Calculated properties

With r2SCAN+U, we obtain for Ni3KSbO6 (#12) a calculated density of 5.45 g/cm^3 and an energy above the convex hull of competing phases of 42 meV/atom.

Calculations on tantalum carbide (Ta2C) (#166) with r2SCAN meta-GGA yield a calculated density of 14.90 g/cm^3, an energy above the convex hull of competing phases of 119 meV/atom, a cohesive energy of 8.42 eV per atom and a total DOS at the Fermi energy of 0.46 per eV per atom. Experiment gives Ta2C (P-3m1) a density of 15.1 g/cm³ (298 K). Experiment gives Ta2C (hexagonal) a cohesive energy of 8.58 eV per atom (atomization energy from thermochemical data at 298 K).

Calculations on calcium cadmium oxide (CaCdO2) (#166) with r2SCAN meta-GGA yield a calculated density of 5.75 g/cm^3, an energy above the convex hull of competing phases of 1 meV/atom and a cohesive energy of 4.46 eV per atom.

Calculations on vanadium gold carbide (V3AuC2) (#12) with r2SCAN meta-GGA yield a calculated density of 9.02 g/cm^3, an energy above the convex hull of competing phases of 65 meV/atom, a cohesive energy of 5.91 eV per atom and a total DOS at the Fermi energy of 0.54 per eV per atom.

With r2SCAN meta-GGA, we obtain for Sc6K2Se3S6 (#162) a calculated density of 3.24 g/cm^3, a cohesive energy of 5.03 eV per atom and a total DOS at the Fermi energy of 0.341 per eV per atom.

Calculations on iron arsenide (Fe3As2) (#12) with r2SCAN meta-GGA yield a calculated density of 7.65 g/cm^3, an energy above the convex hull of competing phases of 63 meV/atom, a cohesive energy of 3.97 eV per atom and a total DOS at the Fermi energy of 0.44 per eV per atom.

Calculations on Ga7MnAg8O8SeS7 (#1) with r2SCAN meta-GGA yield a calculated density of 5.11 g/cm^3.

Calculations on intermetallic AcNiRu (#74) with r2SCAN meta-GGA yield a calculated density of 11.33 g/cm^3, an energy above the convex hull of competing phases of 109 meV/atom, a cohesive energy of 4.87 eV per atom and a total DOS at the Fermi energy of 0.76 per eV per atom.